Computed values

compound; system; theory; minimum O-Ir distance between adsorbate O and surface Ir [angstrom]
H2O adsorbed on Ir(111), with a quarter layer of O in fcc hollows (2×2); coverage 0.98 per nm², intact; rev-vdW-DF2; 2.26